H at the Cu/α-Al$_{2}$O$_{3}$ coincidence phase boundary, (111) plane of Cu against the Al-terminated (0001) plane of α-Al$_{2}$O$_{3}$ (minimum-energy site, areal solute density 1/0.72 nm⁻², commensurate 13:4 surface cells, θ = 13.9°, ε(Al$_{2}$O$_{3}$) = -4.2%, -4.2%) was studied in r2SCAN (remark: an idealized interface, with no sites tried inside the Al2O3), where its r$_{min}$(H–O) measured from the solute equals 0.97 Å, its Bader charge on the H solute atom equals 0.61 e and its V$_{Voronoi}$ of the H solute equals 9.5 Å³.